Calculations on Al$_{0.67}$Sc$_{0.33}$N (wurtzite), Ga content 8.33% of cation sites (film orientation (0001), +1% biaxial strain, Al$_{28}$Sc$_{16}$Ga$_{4}$N$_{48}$ simulation cell, one quasi-random structure) with r²SCAN (remark: not checked against measurements) yield a unit-cell parameter a of 3.301 Å and a lattice constant c of 4.975 Å.

Calculations on TaAs (space group I41md) with PBEsol + non-self-consistent spin-orbit coupling on rescaled r2SCAN geometries (remark: not checked against measurements) yield a bulk ballistic conductance per unit area along [110] at 300 K of 0.0357 ×10¹⁵ S/m².

Calculations on a wurtzite AlN(0001) thin-film capacitor with its top and bottom Cr(110) electrodes shorted together (sharp-interface monodomain model, 8 cation planes, Cr (bcc, Im-3m) strained to the film's in-plane cell) with spin-polarized r2SCAN+rVV10 on geometries relaxed without spin (remark: the same calculation in r2SCAN+rVV10 missed its lab check; includes any change in the interface's bonding) yield an electron barrier change ΔΦ$_{n}$ upon polarization switching (away from the electrode minus toward it) of -0.88 eV.

Calculations on surface decomposition of SiF$_{2}$N(CH$_{3}$)$_{2}$* to SiFN(CH$_{3}$)$_{2}$* + F* on the Si termination of NiSi$_{2}$(111) with harmonic transition-state theory on optB88-vdW//rev-vdW-DF2 (remark: the same calculation in rev-vdW-DF2 missed its lab check on barriers) yield a log10 of the forward rate coefficient in s⁻¹ at 200 °C of 4.5, a log10 of the forward rate coefficient in s⁻¹ at 300 °C of 5.9, a log10 of the forward rate coefficient in s⁻¹ at 400 °C of 7.0 and a log10(k$_{rev}$/s⁻¹) at 300 °C, per site at unit coverages of 5.6.

Calculations on a Co atom occupying a Ga lattice site in gallium arsenide (GaAs) (most stable geometry for each charge state) with HSE06 yield an elastic dipole P at charge -1, Fermi level at the valence band maximum, with P$_{ij}$ = P δ$_{ij}$ (positive for expansion of the host) of -1.0 eV.

Calculations on a freestanding NW (wire axis ∥ [111], D = 0.57 nm) of Ta (space group Im$\bar{3}$m) (4 atoms per unit cell) with r²SCAN (remark: this method missed its lab check on elements' work functions; partly reconstructed from the ideal cut; magnetic here, unlike the bulk, perhaps spuriously) yield a work function Φ of 3.86 eV.

Calculations on layer-ordered wurtzite AlN with Sc on 33.3% of cation sites, filling one basal plane after the next adjacent one (fully relaxed Al$_{32}$Sc$_{16}$N$_{48}$ supercell) with r²SCAN (remark: the same calculation in r2SCAN+rVV10 missed its lab check) yield an optical dielectric constant normal to the c-axis of 5.05 and an electronic dielectric constant along [0001] of 5.05.

With r2SCAN on r2SCAN+rVV10 geometries, we obtain for a C atom (in C3H11AlN; bonded to 3 H and N; one of 3 alike) of reacted AlH3(NMe3) (split into C3H11AlN (on Cu) and H (on Cu)) on clean Cu(111) (adsorbed at a surface density of 1.14 × 10¹⁴ per cm²) (remark: other products may be lower) a net Bader charge of the carbon atom in the ground state of 0.25 e and a range of initial-state C 1s core-level shifts among like atoms (max − min) of 0.28 eV.

Calculations on a surface Mo atom (bonded to 10 Mo, and to Cl and Mo of the adsorbate; level with the adsorbate-free surface's top heavy atom; one of 2 alike) beside intact adsorbed MoCl5 on clean Mo(110) (adsorbed at a surface density of 0.89 × 10¹⁴ per cm²) with RPBE ΔSCF on r2SCAN+rVV10 geometries (remark: its lab check passed, but had no case like this; may be in another magnetic state; at best metastable, as a reacted form is lower) yield an E$_{B}$(Mo 3d5/2) (E$_{F}$ = 0, calibrated to one experimental line) of 227.64 eV and a Mo 3d5/2 chemical shift referenced to the substrate's own Mo 3d5/2 line of -0.26 eV.

Calculations on an unsaturated As bond with As, Ga and In back-bonds, one each, near the interface of Al$_{2}$O$_{3}$ on As-terminated In$_{0.5}$Ga$_{0.5}$As(001) (1.3 Å into the In0.5Ga0.5As from interface 1, the upper As-terminated (001) face of In0.5Ga0.5As against Al2O3, total charge 0, reaction: As• + HF → As-F + H) with r²SCAN (remark: one path at one site in one model; the released atom ends up bonded, not free; an end point may not be fully relaxed; may include a change elsewhere in the stack; more than one step, with one saddle converged; the path dips below its start; only H's modes are counted, with one too many at the saddle; not checked against measurements) yield a ZPE correction to the forward barrier (H) of -0.053 eV, a ΔE$_{ZPE}$‡ (forward, D) of -0.038 eV, a change in reverse barrier height due to zero-point energy, H case of 0.019 eV, a ΔE$_{ZPE}$,rev (D) of 0.013 eV, a zero-point vibrational energy (ZPVE) correction to the energy of reaction, with H of -0.072 eV and a ΔE$_{ZPE}$ (reaction, D) of -0.051 eV.

Calculations on a surface Al atom (bonded to 3 O, and to P of the adsorbate; 0.3 Å above the adsorbate-free surface's top heavy atom) beside intact adsorbed PH3 on pristine α-Al$_{2}$O$_{3}$(0001) (adsorbed at a surface density of 0.73 × 10¹⁴ per cm²) with r2SCAN ΔSCF on r2SCAN+rVV10 geometries (remark: its lab check passed, but had no case like this; its calibration, in a metal, may not carry over) yield a binding energy E$_{b}$ of the aluminum 2p3/2 level with respect to the vacuum level of the surface without adsorbates (calibrated to one measured line) of 78.45 eV.

With r2SCAN+rVV10, we obtain for a Cl atom (bonded to Ir of the surface) of reacted SiMe3Cl (split into C3H9Si (on O) and Cl (on Ir)) on Ir(111), with a quarter layer of O in fcc hollows (2×2) (coverage 0.98 per nm²) (remark: other products may be lower) an adsorbate–surface Cl–Ir bond length of 2.31 Å and a height along the surface normal, measured from the adsorbate-free slab's topmost heavy atom of 1.1 Å.

Calculations on Zn substituting for Ga in free-standing monolayer GaTe with HSE06 (remark: not checked against measurements) yield a formation energy when neutral (from hcp Zn and solid Ga) of 0.81 eV.

With HSE06 (partly with r2SCAN force constants) + T-matrix and Boltzmann transport, we obtain for a Si atom occupying an In lattice site in zinc indium gallium oxide (ZnInGaO$_{4}$) (space group R3m) (ordered model, q = +1, n$_{def}$ = 1×10²⁰ cm⁻³, without phonon-carrier scattering) (remark: the same calculation in r2SCAN missed its lab check on dopants that give free carriers; the defect's scattering is probably a little low; the real, disordered material conducts heat much less well) a mean defect-induced phonon scattering rate at 0.5 THz of 0.014 ns⁻¹, a mean defect-induced phonon scattering rate at 1 THz of 0.22 ns⁻¹, a mean defect-induced phonon scattering rate at 1.5 THz of 1.2 ns⁻¹, a mean defect-induced phonon scattering rate at 2 THz of 3.0 ns⁻¹, a mean defect-induced phonon scattering rate at 3 THz of 51 ns⁻¹ and a mean defect-induced phonon scattering rate at 4 THz of 83 ns⁻¹.

Calculations on the aqueous cleavage of the Si-Si bond of SiH2(OH)-SiH2PH2 (a cluster model of phosphorus-doped silicon) by HF2⁻ (microsolvated by 3 extra waters, 1 mol/L etchant, associative route) with DLPNO-CCSD(T)/CBS//B3LYP-D4 plus ωB97M-V/SMD solvation (remark: this method missed its lab check) yield a relative Gibbs energy of the pre-reactive complex (25 °C, separated reactants as zero) of 22.1 kJ mol⁻¹, a relative Gibbs free energy of TS1 (Si-F bond forming and 2 H transfers, 25 °C, separated reactants set to zero) of 70.5 kJ mol⁻¹, a relative Gibbs energy of intermediate 1 (adduct, 25 °C, separated reactants = 0) of 40.7 kJ mol⁻¹, a TS2 free energy referenced to the infinitely separated reactants (Si–Si bond rupture and H transfer, 25 °C) of 76.0 kJ mol⁻¹, a G$_{rel}$ of intermediate 2 after bond scission and attachment of a new group to the center (25 °C, reference: separated reactants) of 55.2 kJ mol⁻¹ and a free energy of the product complex with respect to the isolated reactants at 25 °C of -102.6 kJ mol⁻¹.

With r2SCAN+rVV10, we obtain for one Zn atom on a perfect GaS monolayer without a substrate (at its adsorption site) (remark: this method missed its lab check) a distance from the sheet's mid-plane of 5.37 Å.

Calculations on the product complex of the gas-phase ligand exchange Ir(acac)(cod) + AlH3 → IrH(cod) + AlH2(acac) (singlet; acac: acetylacetonate, cod: 1,5-cyclooctadiene) with PBE0-D3(BJ)//ωB97X-D3(BJ) (remark: not checked against measurements) yield a ΔH(298 K) relative to separated reactants of -299.4 kJ mol⁻¹.

With LAK on r2SCAN geometries, we obtain for a Ga atom (bonded to 4 O; 2.73 Å from the defect) at interstitial H (charge +1; as a hydroxyl; nearest metals Ga at 2.4 Å, Ga at 2.5 Å, Ga at 2.5 Å, Ga at 2.7 Å and In at 3.2 Å) in amorphous In-Ga-Zn oxide (In:Ga:Zn = 1:3:2) (remark: such values missed their lab check; a learned potential made the glass) a ⁷¹Ga NMR quadrupolar coupling parameter C_Q of 18.3 MHz.

Calculations on a Hf atom (bonded to 6 O at 2.03 to 2.13 Å; 4.1 Å into the amorphous HfO2 from the interface) in a stack of HfO$_{2}$/GaAs(110) interface with r2SCAN ΔSCF on HSE06 geometries (remark: atoms' shifts narrowly missed their lab check; one small model of the interface; the frozen core made Hf's shifts 21% too large in test molecules) yield an E$_{B}$ − ⟨E$_{B}$⟩ for Hf 4f (average taken inside the amorphous HfO$_{2}$) of -0.29 eV.

With HSE06 (relaxed in HSE06), we obtain for F occupying the oxygen site in amorphous 1:1:2 In-Ga-Zn oxide (site: O, original coordination: 2 Ga (1.80, 1.88 Å) + 1 Zn (1.96 Å), Fermi level: CBM, reference states: ½F$_{2}$ and ½O$_{2}$) (remark: a learned potential made the glass; not checked against measurements; one site in one model) an E$_{form}$, charge state +1 of -0.03 eV and an E$_{form}$, charge state -1 of 0.83 eV.

With scalar-relativistic r2SCAN, we obtain for a free pair of neutral lithium and iodine atoms (lowest unrestricted SCF solution located) a mean-square total spin ⟨S²⟩ at a distance of 0.8 Å of 0.00, a mean-square total spin ⟨S²⟩ at a distance of 0.9 Å of 0.00, a mean-square total spin ⟨S²⟩ at a distance of 1 Å of 0.00, a mean-square total spin ⟨S²⟩ at a distance of 1.1 Å of 0.00, a mean-square total spin ⟨S²⟩ at a distance of 1.2 Å of 0.00 and a mean-square total spin ⟨S²⟩ at a distance of 1.3 Å of 0.00.

With RPBE//r2SCAN+rVV10, we obtain for the removal of one surface atom as PtH3(g) on H-adsorbed Pt(111) (θ = 22.5 H/nm², initially adsorbate-free surface) (A = 0.80 nm² per surface cell) (remark: not checked against measurements; a rebuilt layer, which a real surface needn't reach; an upper bound) a lowest-energy removal cost among the sites examined, any ligands taken off the surface of 2.72 eV.

Calculations on atomic I adsorbed on Mo/N-terminated β-Mo2N(001) with detailed balance with unit sticking on rev-vdW-DF2 (remark: this method missed its lab check on binding energies) yield a log10(k$_{d}$/s⁻¹) for desorption at 200 °C of -26.4, a log10(k$_{d}$/s⁻¹) for desorption at 300 °C of -19.4 and a log10(k$_{d}$/s⁻¹) for desorption at 400 °C of -14.4.

With r2SCAN+rVV10, we obtain for trichloro(cyclopentadienyl)hafnium adsorbed on a full inhibitor layer of (dimethylamino)trimethylsilane (bound by SiMe3(NMe2) → SiC5H14N* + ½ H2; 1.9 per nm²), less one molecule per cell, on clean Ru(0001) (slab cell with a surface area of 1.57 nm²) a closest approach of the molecule's Cl to any surface Ru atom of 2.44 Å, a closest approach of the molecule's Hf to any surface Ru atom of 2.59 Å, a height of the precursor's Hf relative to the undisturbed layer's topmost non-H atom of -2.2 Å and a net molecular charge in the adsorbed state (Bader partitioning) of -0.41 e.